When the reaction CH3CH2OH* → CH3CH2O* + H* on Mo(110) precovered with 2.3 acac per nm² (1.75 nm² cell, acac: acetylacetonate) is calculated with harmonic transition-state theory on RPBE//rev-vdW-DF2 (remark: the layer has a lower arrangement that the search missed; the barrier may be too high, as the path starts above the reactants' lowest state; the reactant is unbound in this method, so this means little), the log10 of the forward rate constant in s⁻¹ (200 °C) is 6.9, the log10 of the forward rate constant in s⁻¹ (300 °C) is 8.1 and the log10 of the forward rate constant in s⁻¹ (400 °C) is 8.9. We ran harmonic transition-state theory on optB88-vdW//rev-vdW-DF2 on the reaction Ru(PhEt)(chd)* + O* → Ru(cyclo[C(CHCH3)CHCHCHCHCH])(chd)* + OH* on Ru(10-11) (PhEt: ethylbenzene, chd: 1,3-cyclohexadiene) (remark: the same calculation in rev-vdW-DF2 missed its lab check on barriers; an adsorbed state has a lower form, perhaps behind a barrier) and found that its log10 of the forward rate constant in s⁻¹ (200 °C, per site at unit coverages) is -2.6, its log10 of the forward rate constant in s⁻¹ (300 °C, per site at unit coverages) is 0.2 and its log10 of the forward rate constant in s⁻¹ (400 °C, per site at unit coverages) is 2.1. When the reaction SiH2OH* → SiH2* + OH* on Mo/Si-terminated tetragonal MoSi2(110) is calculated with harmonic transition-state theory on optB88-vdW//rev-vdW-DF2 (remark: the same calculation in rev-vdW-DF2 missed its lab check on barriers), the log10 of the forward rate constant in s⁻¹ (200 °C) is 5.2, the log10 of the forward rate constant in s⁻¹ (300 °C) is 6.4, the log10 of the forward rate constant in s⁻¹ (400 °C) is 7.2 and the log10 of the backward rate constant in s⁻¹ (300 °C, per site at unit coverages) is 6.7. When dissociation of adsorbed CCHCHCHCHC into 2 adsorbed CHCHC on the Si-terminated Mo5Si3(110) surface is calculated with harmonic transition-state theory on rev-vdW-DF2 (remark: this method missed its lab check on barriers), the log10 of the forward rate constant in s⁻¹ (200 °C) is -2.3, the log10 of the forward rate constant in s⁻¹ (300 °C) is 0.4, the log10 of the forward rate constant in s⁻¹ (400 °C) is 2.3 and the log10 of the backward rate constant in s⁻¹ (300 °C, per site at unit coverages) is 4.8. We ran harmonic transition-state theory on RPBE//rev-vdW-DF2 on N2H4* → NH2NH* + H* on Ir(211) precovered with 12.8 F/nm² (cell cross-section 1.09 nm^2) (remark: the layer rearranges into a higher form than its reference, and a lower one may exist) and found that its log10 of the forward rate constant in s⁻¹ (200 °C) is -3.3, its log10 of the forward rate constant in s⁻¹ (300 °C) is -0.4 and its log10 of the forward rate constant in s⁻¹ (400 °C) is 1.6. We ran harmonic transition-state theory on r2SCAN+rVV10//rev-vdW-DF2 on SiH3Cl(ads) → SiH2Cl(ads) + H(ads) on Si-terminated NiSi2(111), CH2CHCH2-precovered at 5.2 nm⁻² (cell cross-section 1.15 nm^2) (remark: the same calculation in rev-vdW-DF2 missed its lab check on clean surfaces' barriers; the surface itself rearranges; the layer has a lower arrangement that the search missed; the layer rearranges into a higher form than its reference, and a lower one may exist; the search may have missed a lower arrangement of the layer) and found that its log10 of the forward rate constant in s⁻¹ (200 °C) is -1.4, its log10 of the forward rate constant in s⁻¹ (300 °C) is 0.8, its log10 of the forward rate constant in s⁻¹ (400 °C) is 2.3 and its log10 of the backward rate constant in s⁻¹ (300 °C, per site at unit coverages) is -5.8. When the reaction CH2CHCHC* → CHCHCHC* + H* on Al/Ru-terminated RuAl(110) is calculated with harmonic transition-state theory on RPBE//rev-vdW-DF2, the log10 of the forward rate constant in s⁻¹ (200 °C) is 10.4, the log10 of the forward rate constant in s⁻¹ (300 °C) is 10.9, the log10 of the forward rate constant in s⁻¹ (400 °C) is 11.2 and the log10 of the backward rate constant in s⁻¹ (300 °C, per site at unit coverages) is 7.3. When Co(CO)3(NO)* → Co(CO)3* + NO* on N-precovered, Si-terminated CoSi2(111) (5.4 N/nm²) (cell cross-section 1.12 nm^2) is calculated with harmonic transition-state theory on rev-vdW-DF2 (remark: this method missed its lab check on clean surfaces' barriers; the surface itself rearranges; the layer rearranges into a higher form than its reference, and a lower one may exist; the layer has a lower arrangement that the search missed; the barrier may be too high, as the path starts above the reactants' lowest state; the saddle has no imaginary mode on a rigid slab; may include a further rebuilding of the surface; the layer is metastable), the log10 of the forward rate constant in s⁻¹ (200 °C) is 5.5, the log10 of the forward rate constant in s⁻¹ (300 °C) is 6.6 and the log10 of the forward rate constant in s⁻¹ (400 °C) is 7.4. We ran harmonic transition-state theory on rev-vdW-DF2 on the dissociation of adsorbed CH3C(O)2CHC(CH2)O into adsorbed CH3C(O)2CHC(CH)O and H on Rh(100) (remark: this method missed its lab check on barriers) and found that its log10 of the forward rate constant in s⁻¹ (200 °C) is 6.1, its log10 of the forward rate constant in s⁻¹ (300 °C) is 7.3, its log10 of the forward rate constant in s⁻¹ (400 °C) is 8.2 and its log10 of the backward rate constant in s⁻¹ (300 °C, per site at unit coverages) is 8.2. When CH3NH2(ads) → CH3(ads) + NH2(ads) on Pt(111) is calculated with harmonic transition-state theory on optB88-vdW//rev-vdW-DF2 (remark: the same calculation in rev-vdW-DF2 missed its lab check on barriers), the log10 of the forward rate constant in s⁻¹ (200 °C) is -10.2, the log10 of the forward rate constant in s⁻¹ (300 °C) is -6.1, the log10 of the forward rate constant in s⁻¹ (400 °C) is -3.3, the log10 of the backward rate constant in s⁻¹ (300 °C, per site at unit coverages) is -3.4 and the log10 of the reaction probability per collision from the gas (300 °C) is -11.1. When the reaction Si2H6* + F* → SiH3SiH2* + HF* on Si-terminated MnP-type RhSi(011) (axes b < a < c) precovered with 10.1 F per nm² (cell cross-section 1.58 nm^2) is calculated with harmonic transition-state theory on rev-vdW-DF2 (remark: this method missed its lab check on clean surfaces' barriers; the surface itself rearranges; an adsorbed state may be short-lived; the layer has a lower arrangement that the search missed; the barrier may be too high, as the path starts above the reactants' lowest state; the layer rearranges into a lower form than its reference; may include a further rebuilding of the surface; a lower path, on which other bonds change too, may exist), the log10 of the forward rate constant in s⁻¹ (200 °C, per site at unit coverages) is -17.5, the log10 of the forward rate constant in s⁻¹ (300 °C, per site at unit coverages) is -12.1 and the log10 of the forward rate constant in s⁻¹ (400 °C, per site at unit coverages) is -8.3. When Al–N(CH3)2 bond cleavage in Al(N(CH3)2)2Cl* giving Al(N(CH3)2)Cl* + N(CH3)2* on the Al termination of Ni2Al3(10-11) is calculated with harmonic transition-state theory on optB88-vdW//rev-vdW-DF2 (remark: the same calculation in rev-vdW-DF2 missed its lab check on barriers), the log10 of the forward rate constant in s⁻¹ (200 °C) is 3.6, the log10 of the forward rate constant in s⁻¹ (300 °C) is 5.3, the log10 of the forward rate constant in s⁻¹ (400 °C) is 6.5, the log10 of the backward rate constant in s⁻¹ (300 °C, per site at unit coverages) is 6.8 and the log10 of the reaction probability per collision from the gas (300 °C) is 0.0.